Simulation summary

With ωB97M-V//PBE0-D3(BJ), we obtain for gaseous Ni(thd)2 (thd: 2,2,6,6-tetramethyl-3,5-heptanedionato) (remark: spin-contaminated; a ground state's spin is unsure) a spin multiplicity of the lowest-energy spin state of 1.
With ωB97M-V//ωB97X-D3(BJ), we obtain for gaseous ReF5 a 2S + 1 of the lowest-energy spin state of 3.
With ωB97M-V//ωB97X-D3(BJ), we obtain for gaseous RhO(OH)⁺ (cation of: hydroxooxorhodium) a ground-state 2S + 1 value of 2.
Calculations on gaseous FeCl2⁻ (anion of: iron dichloride) with ωB97M-V//ωB97X-D3(BJ) yield a ground-state 2S + 1 value of 4.
Calculations on gaseous MoOClI⁺ (cation of: chloroiodooxomolybdenum) with ωB97M-V//ωB97X-D3(BJ) yield a ground-state 2S + 1 value of 2.
Calculations on gaseous HfCp2Br⁻ (anion of: bromobis(cyclopentadienyl)hafnium) with ωB97M-V//ωB97X-D3(BJ) yield a ground-state 2S + 1 value of 1.
Calculations on gaseous MoH(CO)4⁺ (cation of: tetracarbonylhydridomolybdenum) with ωB97M-V//ωB97X-D3(BJ) yield a ground-state 2S + 1 value of 1.
With ωB97M-V//PBE0-D3(BJ), we obtain for gaseous Pt(dmamp)2 (dmamp: 1-dimethylamino-2-methyl-2-propoxo) a spin multiplicity of the lowest-energy spin state of 1.